First-principles data

PET-OMat-S+D3(BJ) (machine-learned potential) predicts that cadmium diphosphide (No. 98) has a C$_{44}$ of 42.11 GPa and a ν (Hill average) of 0.284. DFT (r2SCAN) gives the (11-20) surface of TaMoCN (P-6m2) (9.0 Å film) a specific surface energy of 1.4 J/m2. HSE06@PBE predicts that BaO$_{4}$Sn$_{2}$Sr (No. 4) has a calculated electronic band gap of 2.4 eV. PET-OMAD-S (machine-learned potential) gives neutral antisite P on the Al sublattice ($\mathrm{P_{Al}}$) (next to 1 N) in Al$_{3}$GaN$_{3}$P (No. 156) (32-atom cell, from the pure elements) an E$_{form}$ of 0.8 eV. DFT-LDA gives Hf$_{3}$Zr$_{2}$ (No. 12) a mean density of states in a window of roughly ±0.2 eV centred on E$_{F}$ of 0.904 states/eV per atom. DFT (r2SCAN) predicts that the (11-20) surface of TiP-type HfP (P63/mmc) (5.4 Å film) has a mean density of states in a window of roughly ±0.2 eV centred on E$_{F}$ of 0.377 states/eV per atom. DFT-LDA gives Al$_{2}$Ga$_{2}$InSb$_{5}$ (No. 8) a formation energy per atom of -0.2 eV atom⁻¹. SCAN gives Al$_{3}$C$_{3}$In (No. 187) a mean density of states in a window of roughly ±0.4 eV centred on E$_{F}$ of 0.213 states/eV per atom. HSE06@PBE predicts that the (11-20) surface of GaAlP2 (R3m) (5.8 Å film) has a CBM depth below vacuum of 4.8 eV. r²SCAN+rVV10 gives Se$_{4}$SnTi (No. 10) a mean density of states in a window of roughly ±0.2 eV centred on E$_{F}$ of 0.244 states/eV per atom. DFT (PBE) gives Mn substituting for Ag in KAg2SbS4 (I-42m) (1 in 8) (remark: doubtful: the moment doesn't fit the electron count, so bands are partly filled on this k-mesh) a total spin magnetic moment of the cell of 4.25 μB and a largest atomic spin magnetic moment of 3.906 μB. WC gives neutral antisite Nb on the Ge sublattice ($\mathrm{Nb_{Ge}}$) in niobium digermanide (No. 153) (27-atom cell) a mean density of states in a window of roughly ±0.4 eV centred on E$_{F}$ of 0.387 states/eV per atom. DFT (PBE) predicts that the half-Heusler GePtTi(110) surface (4.2 Å film) (remark: doubtful: the gap is so narrow that the bands may be crossed or inverted) has a calculated lowest direct band-gap energy E$_{dir}$ of 0.369 eV. DFT (PBEsol) predicts that the D022 vanadium trialuminide(100) surface (7.5 Å film) has a mean density of states in a window of roughly ±0.2 eV centred on E$_{F}$ of 0.640 states/eV per atom, a spin polarisation in the vicinity of the Fermi level of -8.45 % and a largest atomic spin magnetic moment of 0.952 μB. DFT (PBE) predicts that a (100) slab of O$_{5}$PTa (about 10 Å thick (on the ordered crystal's own axes), with S for the outermost O) has an ionization energy of 6.1 eV. DFT (PBE) predicts that a (110) film of BeOs2Si (about 8 Å thick (on the ordered crystal's own axes), with Ge for the outermost Be) has a mean density of states in a window of roughly ±0.2 eV centred on E$_{F}$ of 0.554 states/eV per atom.